{"formula": "bare a-InGaZnO4 surface", "case": "O atom (in C5HF6O2; bonded to C, and to Zn of the surface) of reacted hexafluoroacetylacetone (enol) (split into C5HF6O2 (on In and Zn) and H (on O)), at a coverage of 0.86/nm²", "xc": "PBEsol ΔSCF on r2SCAN+rVV10 geometries", "remark": "not checked against measurements; one small patch, and a learned potential made the glass; other products may be lower", "core-level O 1s binding-energy shift (relative to O bonded to C in gaseous Hhfac) [eV]": -0.77}